DFT results

PbFeIO6 in P312 / r2SCAN / closest I–O contact distance: 1.89 Å / closest Fe–O contact distance: 2.02 Å / closest Pb–O contact distance: 2.55 Å